Simulation summary

- KN3H (space group P1): hybrid DFT (HSE06) calculated E_g^dir 4.15 eV, mass per unit volume 1.56 g/cm3, energy relative to the most stable decomposition products 39 meV/atom
- NbTe3Br (space group C2/c), (010) surface: r2SCAN+rVV10 valence band maximum below the vacuum level 4.81 eV